Ta in place of one Al atom 2.5 Å below the Al/Sc-terminated Al3Sc(111) surface
functional: rev-vdW-DF2
Ta z-coordinate relative to the top atoms of the clean slab (positive towards vacuum): -2.47 Å
Ta displacement from the ideal lattice site: 0.04 Å
d_min(Ta–Al): 2.84 Å
d_min(Ta–Sc): 2.89 Å
Bader charge on Ta: -0.67 e
largest shift in a host atom's position: 0.10 Å